Simulation summary

[HSE06] Ni₄CaO₈ [R-3m], Sb_Ni (site 2 of 2), substituted fraction x = 1/8: substitutional energy = -2.39 eV
[HISS] CdZn2O3 [I-4m2], (100) surface, 9.9 Å film: calculated bandgap = 2.74 eV
[PBEsol] β-Ta₂N (10-11), 13.4 Å thick: surface energy γ = 3.18 J/m²
[HSE12] W₃NbTa₂ (010) [Cmmm], 6.8 Å thick (remark: doubtful: it includes the strain energy of another functional's geometry): surface energy γ = 3.32 J/m²